r²SCAN gives PSc2Te in R-3m (remark: metallic, and in good metals electrons carry most of the heat) a bulk-to-shear modulus ratio of 1.47, a longitudinal speed of sound of 5.82 km s⁻¹, a transverse sound velocity of 3.47 km s⁻¹, a Debye sound velocity v_D of 3.84 km s⁻¹, a Debye temperature of 409 K and a minimum lattice thermal conductivity κ_min of 0.91 W/m·K.
r²SCAN predicts that Y3Fe in Cmcm (remark: metallic, and in good metals electrons carry most of the heat) has a bulk-to-shear modulus ratio of 1.65, a longitudinal speed of sound of 4.11 km s⁻¹, a transverse sound velocity of 2.38 km s⁻¹, a Debye sound velocity v_D of 2.64 km s⁻¹, a Debye temperature of 261 K and a minimum lattice thermal conductivity κ_min of 0.54 W/m·K.